{"formula": "amorphous phosphosilicate with a 1:8 phosphorus-to-silicon atom ratio (represented by Si32P4O74)", "case": "reaction Si-O + HCl → Si-Cl + H-O of one molecule with one Si-O bond, attack on Si bonded to 4 O, cleaving one typical 1.63 Å bond to O that bridges 2 Si at 156°", "xc": "r²SCAN+rVV10", "remark": "not checked against measurements; the glass is a bond-switching model", "E(pre-reaction complex) − E(empty glass) − E(free molecule) [eV]": -0.47}
{"formula": "amorphous SiBCN network in which 8% of the atoms are hydrogen (simulation cell Si28B24N54C8H10)", "case": "reaction B-C + NH3 → B-NH2 + H-C of one molecule with one B-C bond, one representative reaction site, r(B–C) = 1.62 Å, first shell of attacked B: 2 N + 1 C, of leaving C: 3 B + 1 Si, at 104°, 113° and 133° from the C–B bond", "xc": "r²SCAN on r²SCAN+rVV10 geometries", "remark": "not checked against measurements; the glass is a bond-switching model; other bonds change too; this glass's gap and easiest reactions may be those of defects", "E(pre-reaction complex) − E(empty glass) − E(free molecule) [eV]": -0.60}
{"formula": "hydrogenated amorphous silicon carbonitride (SiCN:H) with 39% H (modelled as Si36N22C28H54)", "case": "reaction Si-C + H2 → Si-H + H-C of one molecule with one Si-C bond, at one 1.85 Å bond picked as typical, with the attacked Si bonded to 1 H, 1 N and 2 C, and the leaving C to 1 H and 3 Si at angles of 106°, 110° and 116° to the bond", "xc": "PBE0-D3(BJ) on r²SCAN+rVV10 geometries", "remark": "not checked against measurements; the glass is a bond-switching model", "E(pre-reaction complex) − E(empty glass) − E(free molecule) [eV]": -0.13}
{"formula": "amorphous SiOCN network in which 11% of the atoms are hydrogen (simulation cell Si40O40N18C10H14)", "case": "reaction Si-C + H2O → Si-OH + H-C of one molecule with one Si-C bond, at one 1.88 Å bond picked as typical, with the attacked Si bonded to 2 O, 1 N and 1 C, and the leaving C to 4 Si at angles of 105°, 111° and 122° to the bond", "xc": "PBE0-D3(BJ) on r²SCAN+rVV10 geometries", "remark": "not checked against measurements; the glass is a bond-switching model", "E(pre-reaction complex) − E(empty glass) − E(free molecule) [eV]": -0.34}
{"formula": "organosilicate glass (SiCOH) with CH3/Si = 2/3 (Si27C18O45H54 model)", "case": "reaction Si-CH3 + NH3 → Si-NH2 + CH4 of one molecule with one Si-CH3 bond, attack on Si bonded to 3 O and 1 C, cleaving one typical 1.84 Å bond to C that carries 3 H and 1 Si, at 109°, 110° and 113° to that bond", "xc": "rev-vdW-DF2 on r²SCAN+rVV10 geometries", "remark": "not checked against measurements; the glass is a bond-switching model", "E(pre-reaction complex) − E(empty glass) − E(free molecule) [eV]": -0.20}
{"formula": "BPSG (Si28B6P4O75 model, Si:B:P = 14:3:2)", "case": "reaction Si-O + H2 → Si-H + H-O of one molecule with one Si-O bond, attack on the Si of an SiO4 unit at one 1.6 Å bond chosen for a low saddle point, leaving O shared by 2 Si with a bridging angle of 149°", "xc": "PBE0-D3(BJ) on r²SCAN+rVV10 geometries", "remark": "not checked against measurements; the glass is a bond-switching model", "E(pre-reaction complex) − E(empty glass) − E(free molecule) [eV]": 0.11}
{"formula": "ZrSiO4 in the amorphous state", "case": "reaction Zr-O + H2O → Zr-OH + H-O of one molecule with one Zr-O bond, at a representative 1.99 Å Zr–O bond, with the attacked Zr coordinated by 8 O, and the leaving O by 1 Si and 1 Zr at 160° to that bond", "xc": "r²SCAN on r²SCAN+rVV10 geometries", "remark": "not checked against measurements; a learned potential made the glass; other bonds change too; the search is unsure in glasses with a metal", "E(pre-reaction complex) − E(empty glass) − E(free molecule) [eV]": -0.74}
{"formula": "amorphous SiO2", "case": "reaction Si-O + HF → Si-F + H-O of one molecule with one Si-O bond, at one 1.63 Å bond picked for a low transition state, with the attacked Si bonded to 4 O, and the leaving O to 2 Si at an angle of 125° to the bond", "xc": "rev-vdW-DF2 on r²SCAN+rVV10 geometries", "remark": "not checked against measurements; a learned potential made the glass", "E(pre-reaction complex) − E(empty glass) − E(free molecule) [eV]": -0.35}
{"formula": "hydrogenated amorphous silicon carbide (SiC:H) with 42% H (modelled as Si40C44H60)", "case": "reaction Si-C + H2O → Si-OH + H-C of one molecule with one Si-C bond, at one 1.9 Å bond picked for a low transition state, with the attacked Si bonded to 4 C, and the leaving C to 4 Si at angles of 86°, 121° and 122° to the bond", "xc": "r²SCAN+rVV10", "remark": "not checked against measurements; the glass is a bond-switching model", "E(pre-reaction complex) − E(empty glass) − E(free molecule) [eV]": -0.31}
{"formula": "Si2N2O in the amorphous state", "case": "reaction Si-O + H2 → Si-H + H-O of one molecule with one Si-O bond, cleavage of one 1.68 Å bond chosen for a low-lying product, between an attacked Si bonded to 3 O and 1 N and a leaving O bridging 2 Si at an angle of 89°", "xc": "PBE0-D3(BJ) on r²SCAN+rVV10 geometries", "remark": "not checked against measurements; a learned potential made the glass", "E(pre-reaction complex) − E(empty glass) − E(free molecule) [eV]": 0.22}
{"formula": "H-free amorphous silicon oxycarbide with 9 at.% C (Si42C10O64 model)", "case": "reaction Si-C + HF → Si-F + H-C of one molecule with one Si-C bond, at a representative 1.89 Å Si–C bond, with the attacked Si coordinated by 3 O and 1 C, and the leaving C by 4 Si at 107°, 114° and 117° to that bond", "xc": "PBE0-D3(BJ) on r²SCAN+rVV10 geometries", "remark": "not checked against measurements; the glass is a bond-switching model", "E(pre-reaction complex) − E(empty glass) − E(free molecule) [eV]": -0.25}
{"formula": "hydrogenated amorphous silicon nitride (SiN:H) with 20% H (modelled as Si44N62H26)", "case": "reaction Si-H + CH3OH → Si-OCH3 + H2 of one molecule with one Si-H bond, at one 1.47 Å bond picked as typical, with the attacked Si bonded to H at 1.47, N at 1.69, N at 1.70 and N at 1.71 Å, and the leaving H to 1 Si", "xc": "r²SCAN on r²SCAN+rVV10 geometries", "remark": "not checked against measurements; the glass is a bond-switching model", "E(pre-reaction complex) − E(empty glass) − E(free molecule) [eV]": -0.54}